Simulation summary

tetragonal LaCr2C2 in I4/mmm
functional: r²SCAN
remark: The state that began with all its spins parallel has moments of quite other sizes, and lies 66 meV per spin above this order in r2SCAN, which is far less than in the model. So its spins don't follow the model, and none of these values can be relied on
Θ_CW: -57 K

hexagonal EuIn2 in P63/mmc
functional: r²SCAN+U
Θ_CW: -1.8 K